First-principles data

When the (001) surface of alpha-cristobalite SiO2 [P41212] (7.1 Å film) is calculated with LDA (remark: doubtful: it includes the strain energy of another functional's geometry), the specific surface energy is 2.14 J/m². Experimentally, SiO2 (phase not stated) has a mean surface energy of 0.2577 J/m² (powder, filler surface in air, sum of dispersion and polar components, gravimetric wetting measurement).
When vacancy-ordered double perovskite Cs2PbCl6(110) surface (15.3 Å film) is calculated with GGA-PBE, the specific surface energy is 0.07 J/m².
We ran PBEsol+SOC on rhombohedral Bi(0001) surface (11.6 Å film) (remark: doubtful: it includes the strain energy of another functional's geometry) and found that its specific surface energy is 0.26 J/m². Experimentally, Bi (phase not stated) has a mean surface energy of 0.5 J/m² (513 K).
We ran GGA-PBE on AlCu(10-10) surface [R-3m, #166] (5.6 Å film) and found that its specific surface energy is 1.03 J/m².
When NiFe(110) surface [P4/mmm, #123] (5.1 Å film) is calculated with GGA-PBE (remark: doubtful: it includes the strain energy of another functional's geometry), the specific surface energy is 2.49 J/m².
We ran MEAM (force field) on the (111) surface of Zr [Fm-3m] (12.9 Å film) and found that its specific surface energy is 2.06 J/m². In the lab, Zr (α (hcp), P63/mmc) shows a mean surface energy of 1.9 J/m².
We ran MACE-MPA-0 (machine-learned potential) on the (001) surface of CoS2 [Pa-3] (5.4 Å film) and found that its specific surface energy is 0.48 J/m².
We ran Buckingham (force field) on brookite TiO2(010) surface [Pbca, #61] (13.8 Å film) and found that its specific surface energy is 2.18 J/m². As measured, TiO2 (brookite, Pbca) has a mean surface energy of 1 J/m² (calorimetry).